Formula, Case, Functional, Remark, ¹⁷O quadrupole coupling C_Q (eQV_zz/h) [MHz], Asymmetry parameter η of the electric field gradient tensor
a-InGaZnO4 at a low density of 4.75 g/cm³, "O atom (bonded to 2 In and 1 Ga; 3.36 Å from the defect) at an O vacancy holding one H (charge -1; as H on metal; the missing O was bonded to 2 In and 1 Ga; nearest metals Ga at 1.7 Å, In at 2.6 Å, Ga at 3.2 Å, Zn at 3.3 Å and In at 3.5 Å)", r2SCAN meta-GGA, "such values missed their lab check; a learned potential made the glass; it may ionize in a larger cell; metals trap two of the electrons, and in HSE06 such forms are almost never as stable as charge +1; the sign means little, as η is near 1", 4.15, 0.96